Computed values

## In$_{3}$AlGa$_{2}$N$_{6}$ (space group P31m, no. 157)
r²SCANh results
remark: doubtful: it includes the strain energy of another functional's geometry
energy of mixing ΔE$_{mix}$ (reference states: InAlN$_{2}$ and InGaN$_{2}$, both in space group P3m1): -1.333 meV/atom